tetragonal MnFe$_7$ (space group I4/mmm) was studied in PET-OMat-S (machine-learned potential), where its frequency of the lowest Γ-point optical mode (negative values denote imaginary frequencies) equals 194.0 cm⁻¹.
Within HSE, K2CdTiO4 (space group I-4) (+2.25% shear strain between [001] and [110]) (remark: doubtful: it relaxed to a cell whose proportions differ from the given one's by over 8%) is found to have a calculated minimum direct band gap of 4.820 eV, a harmonic mean of the directional hole effective masses of 4.641 mₑ, an E(ε) − E(0) of 0.753 meV atom⁻¹ and a tangential stress of 0.603 GPa.
Within rev-vdW-DF2, rhombohedral Hf$_2$TaSe$_6$ (space group R$\bar{3}$) (-1.6% isotropic strain within the (0001) plane) is found to have a DOS near E$_F$ (about ±0.2 eV) of 0.369 states/eV per atom, an E(ε) − E(0) of 5.844 meV atom⁻¹ and a mean biaxial stress (tension positive) of -2.475 GPa.
Within RPA@r²SCAN, tetragonal MgRuNi$_2$C (space group P4/mmm) is found to have a heat of formation of -0.10 eV atom⁻¹.
orthorhombic LiMoPO (space group Pmma) was studied in GGA-PBEsol, where its cell volume per atom equals 14.1 Å³/atom.
orthorhombic Ge$_4$SeTe$_3$ (space group Pmc2$_1$) (-1.5% isotropic strain within the (001) plane) was studied in r²SCAN+rVV10, where its E(ε) − E(0) equals 4.989 meV atom⁻¹ and its mean biaxial stress (tension positive) equals -1.846 GPa.
Within GGA-PBEsol, rhombohedral Ba$_3$PtO$_4$ (space group R$\bar{3}$c) is found to have a cell volume per atom of 18.4 Å³/atom.
orthorhombic Sr$_2$LuInTe$_4$ (space group Imma) (ordering with C2/m symmetry, 62% of pairs unlike) was studied in r²SCAN, where its calculated band-gap energy equals 0.00 eV.
Within r²SCAN, orthorhombic TiNb$_4$ (space group Fmmm) is found to have a calculated band-gap energy of 0.00 eV.
monoclinic Ag$_4$SnSiS$_6$ (space group Cm) (+3% [100]/[010] shear strain) was studied in HSE, where its calculated minimum direct band gap equals 1.104 eV, its E(ε) − E(0) equals 1.117 meV atom⁻¹ and its tangential stress equals 0.519 GPa.
Within MACE-MPA-0 (machine-learned potential), monoclinic AlIn$_5$P$_4$Sb$_2$ (space group Cm) is found to have a cell volume per atom of 28.3 Å³/atom.
Within GGA-PBEsol, trigonal LiGeBiSe$_3$ (space group P3m1) (ordering with P3m1 symmetry, 50% of pairs unlike) is found to have a cell volume per atom of 22.9 Å³/atom.